Calculated properties

Crystal, System, Theory, Remark, "log10 of the site-normalised net rate (s⁻¹) at 150 °C, parallel reactions not considered", "log10 of the site-normalised net rate (s⁻¹) at 250 °C, parallel reactions not considered", "log10 of the site-normalised net rate (s⁻¹) at 350 °C, parallel reactions not considered"
amorphous HfO2 with 6.7 OH per 100 Å² of surface, "reaction O-H* + Hf(NMe2)4 → O-Hf(NMe2)3* + HNMe2 (Hf(NMe2)4 = tetrakis(dimethylamido)hafnium) at a full inhibitor layer of FC6H4NH2 (bound by FC6H4NH2 + OH* → C6H5NF* + H2O; 3.3 per nm²), 1.19 nm² surface unit cell, gas-phase pressure of 10 Pa", transition-state theory on ωB97M-V//r²SCAN+rVV10, "not checked against measurements; a surface atom is drawn up, over an unknown barrier; from a constrained structure, not a true saddle; one patch of a glass that a learned potential made; the inhibitors move aside, over an unknown barrier; with estimated vibrations", -6.0, -5.9, -5.8
clean (100)-oriented TiN surface, "reaction [C8H17S]* + Ru(EtCp)2 → EtCp* + [C8H17S]Ru(EtCp) (Ru(EtCp)2 = bis(ethylcyclopentadienyl)ruthenium) at a full inhibitor layer of 1-octanethiol (bound by OctSH → C8H17S* + ½ H2; 5.6 per nm²), 1.78 nm² surface unit cell, gas-phase pressure of 10 Pa", transition-state theory on optB88-vdW//r²SCAN+rVV10, "not checked against measurements; from a constrained structure, not a true saddle; its electronic state is in doubt; the final products' energy is unknown; with estimated vibrations", -152.3, -123.4, -103.7
amorphous SiO2 with 4.1 OH per nm², "reaction O-H* + Ru(EtCp)2 → O-Ru(EtCp)* + EtCpH (Ru(EtCp)2 = bis(ethylcyclopentadienyl)ruthenium) at a full inhibitor layer of octylphosphonic acid (bound by OctPO3H2 + OH* → PC8H18O3* + H2O; 4.1 per nm²), less one molecule per cell,, 1.45 nm² cell, gas at 10 Pa", transition-state theory on rev-vdW-DF2//r²SCAN+rVV10, "not checked against measurements; from a constrained structure, not a true saddle; one patch of a glass that a learned potential made; the reference layer relaxed to a lower form; the separated products may be too high; the slab has a lower form; with estimated vibrations", -37.4, -30.9, -26.4
bare W(110), "reaction [C4H9S]* + HfCp2Cl2 → Cl* + [C4H9S]Hf(C5H5)2Cl (HfCp2Cl2 = dichlorobis(cyclopentadienyl)hafnium) at a full inhibitor layer of butanethiol (bound by BuSH → C4H9S* + ½ H2; 6.1 per nm²), 1.48 nm² cell, gas at 10 Pa", transition-state theory on rev-vdW-DF2//r²SCAN+rVV10, "not checked against measurements; an inhibitor lifts off the surface, over an unknown barrier; from a constrained structure, not a true saddle; the final products' energy is unknown; with estimated vibrations", -72.5, -59.0, -49.8